Calculated properties

Task: estimate the PBEsol result for substitutional silicon on the boron site (site 1 of 4) in B₁₂AsP (#160) (1-in-48 replacement).
Answer: substitution energy 3.8 eV

Q: What does r²SCAN+rVV10 give for NbWS₃Se (#156) (remark: doubtful)?
A: The D(E) averaged from about 0.4 eV below to about 0.4 eV above EF is 0.379 states/eV per atom.

Task: estimate the rev-vdW-DF2 result for an isolated sheet of GeSb₂Se₂Te₂ (#160) (1-layer) (remark: doubtful).
Answer: CBM depth below vacuum 4.9 eV

Task: estimate the LAK result for Mn₂Fe₄CoNi (#99).
Answer: D(E) averaged from about 0.4 eV below to about 0.4 eV above EF 0.519 states/eV per atom, spin polarization around the Fermi energy -52.14 % and highest spin moment of any atom 3.505 Bohr magnetons

Task: estimate the HSE06 result for Cd₂HfSnO₆ (#8).
Answer: theoretical bandgap energy 3.1 eV

Task: estimate the PBEsol result for the (11-20) surface of Y2ScInN4 (R3m) (8.4 Å film).
Answer: average nearest-neighbour interatomic distance 2.207 Å, z_max − z_min of the slab's atomic positions 6.770 Å and shortest interatomic distance 2.039 Å

Q: What does PBEsol give for Ir₂Co₃ (#12)?
A: The D(E) averaged from about 0.4 eV below to about 0.4 eV above EF is 1.347 states/eV per atom, the spin polarization around the Fermi energy is -18.36 % and the highest spin moment of any atom is 1.626 Bohr magnetons.

Task: estimate the LDA result for Si₂GeN₄ (#11).
Answer: shortest interatomic distance 1.720 Å

Task: estimate the Stillinger-Weber (force field) result for HgZnTe₂ (#156).
Answer: V/N 31 Å³/atom

Task: estimate the vdW-DF2 result for an ilmenite-type CdSnO₃(0001) slab (film 10.0 angstroms in thickness).
Answer: CBM depth below vacuum 5.0 eV

Task: estimate the PBE+D3(BJ) result for a sheet of Bi2Te3 (R-3m) (2 layers).
Answer: CBM depth below vacuum 4.4 eV
Measurements on Bi2Te3 (R-3m) find an electron affinity of 5.2 eV.

Task: estimate the HSE06+D3(BJ) result for Cs₂LiGaH₄F₂ (#12).
Answer: theoretical bandgap energy 3.6 eV

Task: estimate the LDA result for an isolated sheet of MnP₂SnS₆ (#5) (2-layer slab).
Answer: highest spin moment of any atom 4.057 Bohr magnetons

Task: estimate the PBEsol result for substitutional molybdenum on the tungsten site (next to 2 Ge and 8 Si) in W₄Ge₃Si₅ (#38) (doped with 8.33% molybdenum).
Answer: a 9.179 Å, lattice parameter b 4.591 Å, c-axis lattice parameter 7.960 Å, doped-site bond distance d_avg, averaged over the 10 nearest neighbours 2.641 Å and relative change in volume per atom -0.037 %

Task: estimate the HSE06@PBE result for an isolated sheet of LiOH (#129) (1-layer).
Answer: theoretical direct band gap 5.598 eV

Q: What does SevenNet-0 (machine-learned potential) give for SrPbHf₂Si₆O₁₈ (#149)?
A: The bulk modulus K is 99 GPa.